| Formula | Space group | Functional | Result |
|---|---|---|---|
| triclinic ordered Cs2AuCuTe0.5SeS0.5 | No. 1 | r²SCAN | shear modulus (Hill average) 5.61 GPa; Young's modulus (Hill average) 14.93 GPa; energy of mixing from Cs2AuCuTeSe and Cs2AuCuSeS in the Cm structure 3.831 meV/atom; Poisson's ratio (Hill average) 0.332; longitudinal speed of sound in a polycrystal 2.143 km/s; transverse speed of sound in a polycrystal 1.075 km/s |
| monoclinic Zn2Ag8Sc | No. 12 | PET-OMAD-S (machine-learned potential) | shear modulus (Hill average) 35.56 GPa; Young's modulus (Hill average) 96.09 GPa; Poisson's ratio (Hill average) 0.351; longitudinal speed of sound in a polycrystal 4.024 km/s; transverse speed of sound in a polycrystal 1.927 km/s; elastic Debye temperature 254.1 K |
| tetragonal Ni3Pt3Fe4Mn2 | No. 99 | MACE-MPA-0 (machine-learned potential) | shear modulus (Hill average) 83.68 GPa; Young's modulus (Hill average) 217.6 GPa; elastic constant C11 290.4 GPa; elastic constant C12 76.26 GPa; elastic constant C13 160.4 GPa; elastic constant C33 272.6 GPa |
| Ba4Ag3Al | Pmm2 | PET-OMat-S (machine-learned potential) | shear modulus (Hill average) 8.60 GPa; Young's modulus (Hill average) 22.51 GPa; highest zone-centre vibration of the computed cell 180.8 cm⁻¹; Poisson's ratio (Hill average) 0.309; longitudinal speed of sound in a polycrystal 2.494 km/s; transverse speed of sound in a polycrystal 1.311 km/s |
| tetragonal InPt4Pd4 | No. 139 | SevenNet-0 (machine-learned potential) | shear modulus (Hill average) 40.03 GPa; Young's modulus (Hill average) 112.1 GPa; elastic constant C11 244.9 GPa; elastic constant C12 138.3 GPa; elastic constant C13 176.1 GPa; elastic constant C33 213.2 GPa |
| tetragonal CuSr2O2ClBr | No. 107 | MACE-MPA-0 (machine-learned potential) | shear modulus (Hill average) 28.55 GPa; Young's modulus (Hill average) 71.65 GPa; elastic constant C11 127.7 GPa; elastic constant C12 54.00 GPa; elastic constant C13 27.25 GPa; elastic constant C33 43.31 GPa |
| FePdNi2Pt | P1 | PET-OMat-S (machine-learned potential) | shear modulus (Hill average) 71.82 GPa; Young's modulus (Hill average) 187.4 GPa; highest zone-centre vibration of the computed cell 253.4 cm⁻¹; energy of mixing from FePdNi3 and FePdPt3 in the P-1 structure -24.76 meV/atom; Poisson's ratio (Hill average) 0.304; longitudinal speed of sound in a polycrystal 4.596 km/s |
| monoclinic ScSbSe3 | No. 8 | r²SCAN+D3(BJ) | shear modulus (Hill average) 23.42 GPa; Young's modulus (Hill average) 58.28 GPa; Poisson's ratio (Hill average) 0.244 |
| tetragonal V2AuCuAg4Te8 | No. 119 | PET-OMat-S (machine-learned potential) | shear modulus (Hill average) 7.25 GPa; Young's modulus (Hill average) 19.50 GPa; highest zone-centre vibration of the computed cell 264.5 cm⁻¹; energy of mixing from Ag2CuVTe4 and Ag2AuVTe4 in the P-42m structure 1.606 meV/atom; Poisson's ratio (Hill average) 0.344; longitudinal speed of sound in a polycrystal 2.289 km/s |
| Y2ScAlO6 | R-3 | MACE-MPA-0 (machine-learned potential) | shear modulus (Hill average) 75.01 GPa; Young's modulus (Hill average) 191.6 GPa; elastic constant C11 312.9 GPa; elastic constant C12 131.8 GPa; elastic constant C13 49.54 GPa; elastic constant C33 235.5 GPa |
| RhWO5 | Pmma | MACE-MPA-0 (machine-learned potential) | shear modulus (Hill average) 94.36 GPa; Young's modulus (Hill average) 249.5 GPa; highest zone-centre vibration of the computed cell 757.9 cm⁻¹; Poisson's ratio (Hill average) 0.322; longitudinal speed of sound in a polycrystal 7.041 km/s; transverse speed of sound in a polycrystal 3.608 km/s |
| orthorhombic Ga4Al4Ti4CdLi3 | No. 42 | MACE-MPA-0 (machine-learned potential) | shear modulus (Hill average) 58.34 GPa; Young's modulus (Hill average) 143.1 GPa; highest zone-centre vibration of the computed cell 415.5 cm⁻¹; energy of mixing from CdTiAlGa and LiTiAlGa in the Pmm2 structure 7.947 meV/atom; Poisson's ratio (Hill average) 0.227; longitudinal speed of sound in a polycrystal 5.916 km/s |
| KInCl3 | R3 | DFT-LDA | shear modulus (Hill average) 5.68 GPa; Young's modulus (Hill average) 15.70 GPa; elastic constant C11 38.27 GPa; elastic constant C12 26.49 GPa |
| tetragonal ordered ScHf2.5Zr0.5N4 | No. 139 | PET-OMat-S (machine-learned potential) | shear modulus (Hill average) 155.8 GPa; Young's modulus (Hill average) 384.3 GPa; highest zone-centre vibration of the computed cell 541.3 cm⁻¹; energy of mixing from ScZr3N4 and ScHf3N4 in the Pm-3m structure -2.330 meV/atom; Poisson's ratio (Hill average) 0.233; longitudinal speed of sound in a polycrystal 6.511 km/s |
| monoclinic Ca2ZnNBi | No. 11 | r²SCAN | shear modulus (Hill average) 32.03 GPa; Young's modulus (Hill average) 79.67 GPa; Poisson's ratio (Hill average) 0.243; longitudinal speed of sound in a polycrystal 4.180 km/s; transverse speed of sound in a polycrystal 2.434 km/s; elastic Debye temperature 284.2 K |
| tetragonal AlGa6Mg | No. 123 | PET-MAD-S 1.6 (machine-learned potential) | shear modulus (Hill average) 9.00 GPa; Young's modulus (Hill average) 25.50 GPa; elastic constant C11 62.60 GPa; elastic constant C12 48.81 GPa; elastic constant C13 42.59 GPa; elastic constant C33 68.80 GPa |
| cubic CuV4Te8 | No. 216 | PET-OMat-S (machine-learned potential) | shear modulus (Hill average) 27.25 GPa; Young's modulus (Hill average) 67.75 GPa; elastic constant C11 82.29 GPa; elastic constant C12 24.87 GPa; elastic constant C44 26.31 GPa; Poisson's ratio (Hill average) 0.243 |
| monoclinic Cu7Rh3 | No. 12 | PET-OMat-S (machine-learned potential) | shear modulus (Hill average) 50.98 GPa; Young's modulus (Hill average) 139.1 GPa; Poisson's ratio (Hill average) 0.364; longitudinal speed of sound in a polycrystal 4.899 km/s; transverse speed of sound in a polycrystal 2.268 km/s; elastic Debye temperature 326.6 K |
| triclinic NbTaFeS6 | No. 1 | HSE06+D3 | shear modulus (Hill average) 24.21 GPa; Young's modulus (Hill average) 61.51 GPa; energy of mixing from FeTa2S6 and FeNb2S6 in the Cm structure -0.214 meV/atom; Poisson's ratio (Hill average) 0.271 |
| hexagonal LaYO3 (lanthanum yttrium oxide) | No. 187 | r²SCAN | shear modulus (Hill average) 36.94 GPa; Young's modulus (Hill average) 99.26 GPa; elastic constant C11 138.3 GPa; elastic constant C12 89.54 GPa; elastic constant C13 49.50 GPa; elastic constant C33 330.1 GPa |
| orthorhombic GaIn2Sb3 | No. 44 | PET-OMat-S (machine-learned potential) | shear modulus (Hill average) 19.27 GPa; Young's modulus (Hill average) 49.35 GPa; Poisson's ratio (Hill average) 0.281; Vickers hardness (empirical estimate) 2.909 GPa; longitudinal speed of sound in a polycrystal 3.432 km/s; transverse speed of sound in a polycrystal 1.895 km/s |
| Zr2Ge | P-62m | SevenNet-l3i5 (machine-learned potential) | shear modulus (Hill average) 33.89 GPa; Young's modulus (Hill average) 92.66 GPa; elastic constant C11 157.2 GPa; elastic constant C12 105.2 GPa; elastic constant C13 96.73 GPa; elastic constant C33 140.0 GPa |
| monoclinic InCoTi2 | No. 12 | PET-OMat-S (machine-learned potential) | shear modulus (Hill average) 41.31 GPa; Young's modulus (Hill average) 108.8 GPa; Poisson's ratio (Hill average) 0.317; longitudinal speed of sound in a polycrystal 4.830 km/s; transverse speed of sound in a polycrystal 2.500 km/s; elastic Debye temperature 324.5 K |
| PbSiGe16C2 | Pm | PET-MAD-S 1.6 (machine-learned potential) | shear modulus (Hill average) 39.07 GPa; Young's modulus (Hill average) 98.70 GPa; highest zone-centre vibration of the computed cell 630.6 cm⁻¹; energy of mixing from SiGe8C and PbGe8C in the R3m structure 2.264 meV/atom; Poisson's ratio (Hill average) 0.263; longitudinal speed of sound in a polycrystal 4.684 km/s |